DFT results

r²SCAN+rVV10//rev-vdW-DF2 gives gaseous AlC4Cl2H10N in the saturated vapor over solid Al2(NHtBu)2Cl4 (molecular solid in P21/c, primitive cell of 2 formula units, assumed to pack like the corresponding gallium compound) (remark: the same calculation in rev-vdW-DF2 missed its lab check on differences between like compounds; melting and decomposition are ignored; a very soft mode may overstate the entropy and pressure) a mole fraction at the temperature giving a vapor pressure of 1 Torr of 1.3e-11.
rev-vdW-DF2 gives an ordered monolayer of the amine C6H7N (R-NH2 → RNH2*, R = phenyl) on bare Cu(110) (4.46 molecules per nm², 2 per cell) an avg. no. of bonds to substrate of 1 per molecule and an average adsorbate–substrate bond length d(N–Cu) of 2.17 angstrom.
r²SCAN+rVV10 predicts that cation-codoped polar orthorhombic Hf$_{0.5}$Zr$_{0.5}$O$_{2}$ containing Sc (12.5% of cation sites) and Mo (6.25% of cation sites) (σ = 0, single SQS configuration, Hf$_{13}$Zr$_{13}$Sc$_{4}$Mo$_{2}$O$_{64}$) has a Bader charge of Sc (average) of 2.13 e, a Bader charge of Hf (average) of 2.73 e, a Bader charge of Zr (average) of 2.69 e, a Bader charge of Mo (average) of 2.84 e and a Bader charge of O (average) of -1.32 e.
DFT-r2SCAN predicts that Sr on Hf's site next to a vacancy of O in monoclinic HfO2 [P21/c] (on the O site with 3 Hf neighbours at a mean 2.08 Å, net spin 0 μB at charge +2 and 1 μB at charge +1, in a metastable form at charge +1) (remark: one charge is never the lowest (negative U); such energies were too low in their lab check) has a vertical photoluminescence energy for electron capture at charge +2 of 0.47 eV and an E$_{opt}$ (vertical), electron photoionization to the conduction band from charge +1 of 2.76 eV.
harmonic transition-state theory on r²SCAN+rVV10//rev-vdW-DF2 predicts that the decomposition of adsorbed Ir(acac)3 to adsorbed Ir(acac)2 and adsorbed acetylacetonate on the iridium (211) surface precovered with 4.4 aluminum atoms per square nanometer (1.82 nm² cell, acac: acetylacetonate) (remark: the same calculation in rev-vdW-DF2 missed its lab check on clean surfaces' barriers; DFT didn't follow the whole path; may be too fast, as any rise to the separated fragments isn't counted) has a log10 of the forward rate constant in s⁻¹ at 200 °C of 1.6, a log10 of the forward rate constant in s⁻¹ at 300 °C of 4.1, a log10 of the forward rate constant in s⁻¹ at 400 °C of 5.8 and a log10 of the reactive sticking coefficient at 300 °C of 0.0.
harmonic transition-state theory on rev-vdW-DF2 predicts that the reaction HCl* → Cl* + H* on Si-terminated NbSi2(10-12) precovered with 13.7 O per nm² (1.53 nm² cell) (remark: this method missed its lab check on clean surfaces' barriers; the layer has a lower arrangement that the search missed; the surface itself rearranges; counts from the reactant's rearranged layer; the top may be too high, as its layer is in a higher form than the reactant's; may include a further rebuilding of the surface; a lower path, on which other bonds change too, may exist; any barrier to entering the layer is left out; no saddle, as the path falls straight to the products) has a log10 of the reactive sticking coefficient at 300 °C, neglecting site blocking by the layer of -1.4.
r²SCAN+rVV10 gives cation-codoped polar orthorhombic Hf$_{0.5}$Zr$_{0.5}$O$_{2}$ containing Y (12.5% of cation sites) and Mo (6.25% of cation sites) (no applied stress, one quasirandom Hf$_{13}$Zr$_{13}$Y$_{4}$Mo$_{2}$O$_{64}$ supercell, single-domain homogeneous reversal, Pbcm-mediated, O crossing from one side of the cation planes to the other) a V‡ per cation site of 33.30 Å³ and a calculated band-gap energy (at the transition state) of 1.48 eV.
RPBE//rev-vdW-DF2 predicts that the chd ligand (1,3-cyclohexadiene) bound to the Rh(100) surface (chd: 1,3-cyclohexadiene) (remark: the same calculation in rev-vdW-DF2 missed its lab check on binding energies) has a ΔG$_{ads}$ (harmonic approximation, 200 °C, 10 Pa) of 0.32 eV, a ΔG$_{ads}$ (harmonic approximation, 300 °C, 10 Pa) of 0.60 eV and a ΔG$_{ads}$ (harmonic approximation, 400 °C, 10 Pa) of 0.88 eV.